Simulation summary

S6 Ta1 Zr2 [C2/m, #12], ultrathin sheet, 2L / r2SCAN meta-GGA (remark: doubtful) / vacuum work function 5.3 eV
Co1 Ir1 Sc2 [Fm-3m, #225], (110)-oriented surface, t_film = 4.4 Å / PBEsol+SOC / vacuum work function 3.8 eV
Ir3 Sn2 Ti2 [R3m, #160], (11-20)-oriented surface, t_film = 8.8 Å / optB88-vdW / vacuum work function 4.5 eV
Nb2SC MAX phase, (11-20)-oriented surface, t_film = 4.9 Å / AM05 / vacuum work function 3.8 eV
Pd4Au3Sn [I4/mmm], (100) surface, 10.4 Å film / HSE06 hybrid DFT / vacuum work function 4.8 eV
Bi1 P1 Ti2 [P6_3/mmc, #194], (11-20)-oriented surface, t_film = 9.1 Å / r2SCAN+SOC / vacuum work function 4.2 eV
U2Co2In [P4/mbm], (100) surface, 14.6 Å film / GGA-PBEsol / vacuum work function 3.3 eV
S1 Te1 W1, antimony dopant on a tellurium site (SbTe) in a sheet, substitution level 1/12 / HSE06 hybrid DFT (remark: doubtful) / vacuum work function 5.1 eV
Fe5 Ni7 [C2/m, #12], (100)-oriented surface, t_film = 5.3 Å / GGA-PBEsol / vacuum work function 4.8 eV
Rb2NaHgF6 [I4/m], (100) surface, 9.2 Å film / r2SCAN+SOC / vacuum work function 7.3 eV
Ir1 Rh1 W2 [P4/mmm, #123], (110)-oriented surface, t_film = 5.8 Å / GGA-PBEsol / vacuum work function 4.8 eV
Ge1 Ni1 Zr1 [P6_3mc, #186], (11-20)-oriented surface, t_film = 6.1 Å / GGA-PBEsol / vacuum work function 4.4 eV
SrRh2Ga2 [I4/mmm], (100) surface, 8.6 Å film / HISS+SOC / vacuum work function 3.6 eV
Pd2 Ti1 Zr1 [P4/mmm, #123], (110)-oriented surface, t_film = 10.8 Å / HSE06 hybrid DFT / vacuum work function 3.8 eV
Mn5 Ta4 V1 [P4/mmm, #123], (101)-oriented surface, t_film = 11.7 Å / HSE06 hybrid DFT / vacuum work function 3.8 eV
Au6 Bi1 Sn2 [C2/c, #15], (001)-oriented surface, t_film = 14.0 Å / GGA-PBEsol / vacuum work function 4.2 eV